TiAu (space group P-6m2) ((1,1) superlattice) was studied in DFT-r2SCAN, where its net magnetic moment equals 0.50 μB per atom.

NaInSe2 (space group I-42d) was studied in DFT-PBEsol, where its mean electron effective mass equals 0.20 electron masses.

kesterite Cu2ZnSnSe4 was studied in DFT-PBEsol, where its formation energy equals -0.37 eV per atom. Experimentally, it has a formation enthalpy of -391.91 kJ/mol, or -0.50773 eV/atom (298 K, calorimetry from elements).

MgZnHgTe3 (space group Imm2) was studied in PET-OMAD-S (machine-learned potential), where its volume equals 31.9 Å³ per atom.

Within r²SCAN+rVV10, an atomically thin sheet of BiSbSe3 (two monolayers stacked with a 180° twist, selenium above selenium) (remark: doubtful) is found to have an electron affinity of 4.87 eV.

A sheet of GaSe (two layers, turned 180°, Se over a hollow) was studied in DFT-r2SCAN, where its ionization potential equals 5.71 eV.

Within DFT-PBE, MgPtTlSi (space group P63mc) is found to have a density of states within about 0.4 eV of the Fermi level of 0.332 states/eV per atom.

Within DFT (LDA), PdRh (space group Pmmn) ((2,2) superlattice) is found to have a density of states within about 0.4 eV of the Fermi level of 1.521 states/eV per atom.